DFT results

formula  system  method  minimum adsorbate–surface O–Mo distance [Å]  minimum adsorbate–surface C–Mo distance [Å]  maximum O–C bond distance in the adsorbate [Å]  d(C–H) in the adsorbate [Å]  d(O–H) in the adsorbate [Å]
HCOOH adsorbed on Mo(321) precovered with 3.6 N(CH3)2 per nm²  1.11 nm² cell  rev-vdW-DF2  2.16  2.21  1.52  1.11  0.99